{"formula": "KPb₂", "sg": "Fd3̄m", "xc": "vdW-DF-cx", "remark": "doubtful: the k-mesh, or the interpolation on it, may be too coarse", "E_form [eV atom⁻¹]": -0.2}